Computed values

We ran r²SCAN on Nb substituting for Rh at the Σ3 (112)[1-10] symmetric tilt grain boundary in CsCl-type RhAl (substituting on the most compressed Rh site, one solute atom per 0.87 nm²) (remark: not checked against measurements) and found that its segregation energy from a substitutional site in bulk RhAl (negative if bound) is -0.06 eV.